ordered InTe<sub>0.5</sub>Se<sub>0.5</sub>, 2D form
functional: PBEsol
calculated band gap: 1.16 eV

VCoSi (F-43m), +2% uniaxial strain along [001]
functional: revPBE
calculated band gap: 0.51 eV

HfZr2TiO8 (C222), C222 order with 50% unlike pairs
functional: r2SCAN
calculated band gap: 3.43 eV

CdI2-type magnesium iodide, +2% biaxial strain in the (0001) plane
functional: GW (G₀W₀@PBE)
calculated band gap: 5.02 eV

AlInGa4As6 (Cm)
functional: PBE0@PBE
calculated band gap: 1.91 eV

tetragonal Au<sub>3</sub>RbBrICl<sub>2</sub> (P4/mmm, tetragonal)
functional: PBEsol
calculated band gap: 0.00 eV

hexagonal Zn<sub>3</sub>ScC<sub>2</sub> (P6/mmm, hexagonal)
functional: PBEsol
calculated band gap: 0.00 eV

orthorhombic VZrSiGe (Pmm2, orthorhombic), at 2.5 GPa
functional: PBEsol
calculated band gap: 0.00 eV

HfSSe (P3m1), -0.5% biaxial strain in the (0001) plane
functional: PBE0@PBE
calculated band gap: 1.91 eV

monoclinic Ge<sub>2</sub>BiSbTe<sub>5</sub> (Cm, monoclinic), +3% biaxial strain in the (010) plane
functional: HSE06
remark: doubtful: the k-points may have missed a band edge, or a crossing of bands
calculated band gap: 0.35 eV

orthorhombic SnInCu (Amm2, orthorhombic)
functional: PBE
calculated band gap: 0.00 eV

orthorhombic Ti<sub>3</sub>GeO<sub>8</sub> (Cmmm, orthorhombic), +2.4% biaxial strain in the (010) plane, other dimensions held
functional: SCAN
calculated band gap: 1.69 eV